DFT results

r2SCAN+U gives Fe2W2MoO12 in No. 60 a mass density of 4.48 g/cc and a ΔE vs. competing phases of 29 meV per atom.
DFT-r2SCAN gives Sr15Co2Sc2Ti6O35 in No. 1 a mass density of 5.06 g/cc, a ΔE vs. competing phases of 15 meV per atom and an atomisation energy per atom of 5.96 eV/atom.